Simulation summary

According to the study of doping limits (r2SCAN, against HSE06's band edges), MgO (Fm-3m) has a p-type doping limit above the VBM of 0.11 eV and an n-type doping limit below the conduction band minimum of 0.57 eV.
According to the study of doping limits (r2SCAN, against HSE06's band edges), Tl3LaO6 (Ia-3, no. 206) has a p-type doping limit above the VBM of 1.70 eV and an n-type doping limit below the conduction band minimum of -1.32 eV.
According to the study of doping limits (r2SCAN, against HSE06's band edges), BaZnGeSe4 (Ama2) has a p-type doping limit above the VBM of 0.50 eV, an n-type doping limit below the conduction band minimum of 0.32 eV and a larger of the doping-limit offsets EC − E_lim(n) and E_lim(p) − EV of 0.50 eV.
According to the study of doping limits (r2SCAN, against HSE06's band edges), BiInO4 (P2/c, no. 13) has a p-type doping limit above the VBM of 1.71 eV and an n-type doping limit below the conduction band minimum of -1.63 eV.
At the the study of doping limits (r2SCAN, against HSE06's band edges) level, Mg2SnO4 (P4122) shows a p-type doping limit above the VBM of 1.84 eV and an n-type doping limit below the conduction band minimum of 0.12 eV.
At the the study of doping limits (r2SCAN, against HSE06's band edges) level, Mg2GeO4 (magnesium orthogermanate) (Imma, no. 74) shows a p-type doping limit above the VBM of 2.12 eV and an n-type doping limit below the conduction band minimum of 0.47 eV.
At the the study of doping limits (r2SCAN+rVV10, against HSE06's band edges) level, Ag2CdGeTe3Se (P1, no. 1) shows a p-type doping limit above the VBM of 0.18 eV, an n-type doping limit below the conduction band minimum of 0.39 eV and a larger of the doping-limit offsets EC − E_lim(n) and E_lim(p) − EV of 0.39 eV.
According to the study of doping limits (r2SCAN, against HSE06's band edges), AcAgOSe (P4/nmm) has a p-type doping limit above the VBM of -0.55 eV and an n-type doping limit below the conduction band minimum of 0.72 eV.
According to the study of doping limits (r2SCAN+rVV10, against HSE06's band edges), chalcopyrite magnesium silicon phosphide has a p-type doping limit above the VBM of 0.30 eV and an n-type doping limit below the conduction band minimum of -0.46 eV.
According to the study of doping limits (r2SCAN, against HSE06's band edges), ordered Cd0.75Zn0.25S (Pmn21, no. 31) has a p-type doping limit above the VBM of -0.13 eV and an n-type doping limit below the conduction band minimum of -0.641 eV.
At the the study of doping limits (r2SCAN, against HSE06's band edges) level, BaZn2O3 (Cmc21, no. 36) shows a p-type doping limit above the VBM of 0.42 eV and an n-type doping limit below the conduction band minimum of 0.28 eV.
According to the study of doping limits (r2SCAN, against HSE06's band edges), Ba2ZnO3 (C2/c, no. 15) has a p-type doping limit above the VBM of 0.46 eV.
At the the study of doping limits (r2SCAN, against HSE06's band edges) level, Ca6N3HI2 (P-3m1, no. 164) shows a p-type doping limit above the VBM of 1.86 eV.
At the the study of doping limits (r2SCAN, against HSE06's band edges) level, CaBi4O9 (P2/c, no. 13) shows a p-type doping limit above the VBM of 1.04 eV.
At the the study of doping limits (r2SCAN, against HSE06's band edges) level, CdBeS2 (I-42d, no. 122) shows a p-type doping limit above the VBM of -0.13 eV and an n-type doping limit below the conduction band minimum of 0.43 eV.
At the the study of doping limits (r2SCAN+rVV10, against HSE06's band edges) level, CaB2C6 (Amm2, no. 38) shows a p-type doping limit above the VBM of 0.50 eV and an n-type doping limit below the conduction band minimum of -0.56 eV.
At the the study of doping limits (r2SCAN, against HSE06's band edges) level, Cs2Mg3SnP4 (Ibam, no. 72) shows a p-type doping limit above the VBM of 0.31 eV and an n-type doping limit below the conduction band minimum of 0.47 eV.
According to the study of doping limits (r2SCAN, against HSE06's band edges), ordered MgSe0.5S0.5 (R-3m, no. 166) has a p-type doping limit above the VBM of -0.09 eV and an n-type doping limit below the conduction band minimum of -0.078 eV.
According to the study of doping limits (r2SCAN, against HSE06's band edges), delafossite YCuO2 (R-3m, no. 166) has a p-type doping limit above the VBM of -0.04 eV.
At the the study of doping limits (r2SCAN, against HSE06's band edges) level, BiNbO4 (Pnna) shows a p-type doping limit above the VBM of 1.38 eV.
At the the study of doping limits (r2SCAN+rVV10, against HSE06's band edges) level, AgCuZnSnTe4 (I-4, no. 82) shows a p-type doping limit above the VBM of -0.05 eV and an n-type doping limit below the conduction band minimum of 0.561 eV.
According to the study of doping limits (r2SCAN, against HSE06's band edges), Sc2MoO6 (P321, no. 150) has a p-type doping limit above the VBM of 2.35 eV and an n-type doping limit below the conduction band minimum of 0.05 eV.
At the the study of doping limits (r2SCAN+rVV10, against HSE06's band edges) level, Mg5Te4S (I-4) shows a p-type doping limit above the VBM of 0.41 eV and an n-type doping limit below the conduction band minimum of -0.171 eV.
According to the study of doping limits (r2SCAN+rVV10, against HSE06's band edges), beta-SnSe (Cmcm) has a p-type doping limit above the VBM of -0.54 eV.